Formula	Symmetry	Case	Functional	Result
AgInTe2	R3m	(11-20) surface, 4.6 Å film	DFT (PBEsol)	mean nearest-neighbour distance 2.712 Å; vertical distance between the film's topmost and bottommost nuclei 3.268 Å; shortest interatomic distance 2.685 Å
rhombohedral ScInN$_{2}$(11$\bar{2}$0)	R$\bar{3}$m	11.5 Å thick layer	DFT (LDA)	calculated minimum direct energy gap 0.379 eV
orthorhombic GeSi$_{2}$	Imm2	neutral Ge vacancy ($\mathrm{V_{Ge}}$), 30-atom simulation cell, Si-rich chemical potentials	DFT (r2SCAN)	formation energy 4.12 eV
orthorhombic barium carbonate(001)	Pnma	13.3 Å thick layer	GLLB-SC	calculated minimum direct energy gap 8.014 eV